Calculated properties

[PBEsol on HSE06 geometries] monoclinic ZrO2, Ge–Y defect pair (Ge_{Zr}–Y_{Zr}), charge 0, spin 1/2, about C1 symmetry, nucleus: Zr with 7 O at 2.07 to 2.21 Å, 2.18 Å from the atom with the most spin (remark: a lower, rearranged state exists): ⁹¹Zr nuclear quadrupole coupling constant (NQCC) = -26.5 MHz, net unpaired spin inside the atomic Voronoi polyhedron = -0.005 electrons